Calculated properties

Formula; Symmetry; System; Theory; Remark; Result
CrCoTe₂Br₂; P-1, triclinic; -; TASK; -; largest single-site spin moment (m_max) 3.641 μB
NbV₂; Fd-3m, cubic; Ti on the Nb site (Ti_{Nb}), 1 out of 8; MS-B86bl; doubtful: it includes the strain energy of another functional's geometry; substitution energy E_sub 0.39 eV
CdAl₄Sb₃AsSe; Pm, monoclinic; -; PBEsol; -; "average distance from As to its 4 nearest neighbors 2.520 angstrom; average distance from Sb to its 4 nearest neighbors 2.659 angstrom"
SrIrCuZn; R3m, rhombohedral; -; r²SCAN+SOC; -; "average DOS within approximately ±0.2 eV of the Fermi level 0.422 states/eV per atom; ⟨vF⟩ 4.729 10⁵ m/s"